formula; system; functional; N(E) within ~0.4 eV of EF [states/eV per atom]; spin polarization around the Fermi energy [%]; net μ_spin per cell [μ_B]; largest local magnetic moment (spin contribution) [μ_B]
L10 PtNi; substitutional Nb on the Ni site (Nb_Ni), substitution level 1/16; r2SCAN; 1.011; -56.27; 17.39; 0.958